With PBEsol, we obtain for NbRh2Zn [I4/mmm, #139] (remark: without LO-TO splitting) a highest optical phonon frequency at Γ of 218 cm⁻¹.